According to HSE06@PBE, the (100) face of orthorhombic ordered Sn0.5Ge0.5O2 (No. 65) (slab thickness = 9.7 Å) has an ionisation energy of 9.1 eV.

According to optB88-vdW, a freestanding sheet of rhombohedral SnSb2Te4 (No. 166) (2 ML) has an ionisation energy of 5.0 eV.

According to revPBE+D3(BJ), the (11-20) face of trigonal ordered Cd0.5Hg0.5Se (No. 156) (slab thickness = 8.7 Å) has an ionisation energy of 5.5 eV.

According to PBE+D3(BJ), the (010) face of orthorhombic La2OS2 (No. 62) (slab thickness = 6.1 Å) has an ionisation energy of 4.7 eV.

According to PBE, the (11-20) face of rhombohedral KYS2 (No. 166) (slab thickness = 6.1 Å) has an ionisation energy of 4.3 eV.

According to rev-vdW-DF2, a freestanding sheet of rhombohedral Bi2Te3 (No. 166) (2 ML) has an ionisation energy of 5.2 eV. Experiment gives Bi2Te3 (R-3m) an ionisation energy of 5.3 eV (photoemission threshold).

According to PBE+D3(BJ), a freestanding sheet of hexagonal ordered GaTe0.5Se0.5 (No. 186) (3 ML) (remark: doubtful) has an ionisation energy of 5.4 eV.

According to LDA, a (110)-cut slab of BeSnP2 (around 10 Å in thickness, indices relative to the ordered structure's axes, outermost P exchanged for As) has an ionisation energy of 5.0 eV.

According to SCAN, a sheet of Janus SnSSe (P3m1) (4 layers) (remark: doubtful) has an ionisation energy of 6.7 eV.

At the r2SCAN+D4 level, the (10-10) face of hexagonal Na2ThF6 (No. 189) (slab thickness = 15.6 Å) shows an ionisation energy of 8.3 eV.

At the HSE06@PBE level, the (110) face of cubic ZnO (No. 216) (slab thickness = 9.7 Å) shows an ionisation energy of 7.4 eV. Measurements on ZnO (P63mc) find an ionisation energy of 7.92 eV.

At the PBEsol level, the (111) face of fluorite CaF2 (slab thickness = 6.2 Å) shows an ionisation energy of 8.1 eV. Measurements on CaF2 (Fm-3m) find an ionisation energy of 11.96 eV (printed as work function, counted from valence band top).

At the r²SCAN level, the (001) face of orthorhombic CaI2 (No. 58) (slab thickness = 11.4 Å) shows an ionisation energy of 6.2 eV.

At the HSE06@PBE level, the (0001) face of hexagonal GeO2 (slab thickness = 5.8 Å) shows an ionisation energy of 9.6 eV.

At the r2SCAN+D4 level, a freestanding sheet of rhombohedral ordered In0.5Ga0.5S (No. 160) (3 ML) (remark: doubtful) shows an ionisation energy of 6.5 eV.

According to PBE, the (11-20) face of rhombohedral SbAs (No. 160) (slab thickness = 6.1 Å) has an ionisation energy of 4.6 eV.